Computed values

r2SCAN meta-GGA predicts that Sr4Co3IrO12 in Im-3m, No. 229 has a ΔH_f of -1.94 eV atom⁻¹.
r2SCAN+rVV10 gives Ag2HfI6 in Fdd2 a ΔH_f of -0.66 eV atom⁻¹.
r2SCAN meta-GGA gives BaLaWReN6 in R3 a ΔH_f of -0.81 eV atom⁻¹.
r2SCAN meta-GGA gives PbPa2O6 in P-31m a ΔH_f of -3.19 eV atom⁻¹.